{"formula": "Sb2Se3", "sg": "Pnma", "case": "sheet, 2 layers", "expt.": "Sb2Se3 (Pnma): electron affinity 4.15 eV", "xc": "r2SCAN+rVV10", "electron affinity [eV]": 4.23}
{"formula": "ordered Si0.5Ge0.5", "sg": "P-6m2", "case": "(0001) face, H-passivated thin film, t = 12.9 Å", "xc": "HSE06@PBE", "electron affinity [eV]": 3.35}
{"formula": "HfSSe", "case": "neutral Se-on-S antisite (site 1 of 3) in a sheet, 27-atom cell", "xc": "LDA", "electron affinity [eV]": 5.31}
{"formula": "HfGeO4", "sg": "I41/a", "case": "(001) surface, 10.4 Å film", "xc": "HSE06@PBE", "electron affinity [eV]": 3.24}
{"formula": "ordered Cd0.5Zn0.5S0.5Se0.5", "sg": "P3m1", "case": "(11-20) face, t_film = 8.2 Å", "xc": "PBEsol+D3(BJ)", "electron affinity [eV]": 4.19}
{"formula": "wurtzite InP", "sg": "P63mc", "case": "(10-10) face, t_film = 3.6 Å", "expt.": "InP (cubic, F-43m): electron affinity 4.4 eV", "xc": "HSE06@PBE", "electron affinity [eV]": 3.41}
{"formula": "ordered Ga0.5Al1.5O3", "sg": "R-3", "case": "(11-20) face, t_film = 7.3 Å", "xc": "PBEsol", "electron affinity [eV]": 4.52}
{"formula": "C", "sg": "Fd-3m", "case": "(111) face, H-passivated thin film, t = 14.4 Å", "xc": "PBEsol", "electron affinity [eV]": 0.76}